Simulation summary

PET-OMat-S (machine-learned potential) gives hexagonal TiNbVN3 (space group No. 187) (ordered, space group P-6m2, 0% unlike pairs) a ΔE relative to the P3m1 configuration of 14.30 meV per atom.